Computed values

Calculations on a shorted capacitor of wurtzite Ga0.67Sc0.33N (0001) between Ti(0001) electrodes (8 cation planes thick, ordered alloy with zigzag chains of the rarer cation, hcp Ti strained to fit the film, single domain) with RPBE on r²SCAN+rVV10 geometries (remark: the same calculation in HSE06 missed its lab check; an electrode reconstructed; an interface reacted) yield an electron SBH at the interface on the tail side of the polarization vector of 0.90 eV, an electron SBH at the interface on the head side of the polarization vector of 1.44 eV, a Φ$_p$ (P pointing away from the interface) of 2.29 eV and a hole barrier Φ$_h$ at the interface with positive bound polarization charge of 1.74 eV.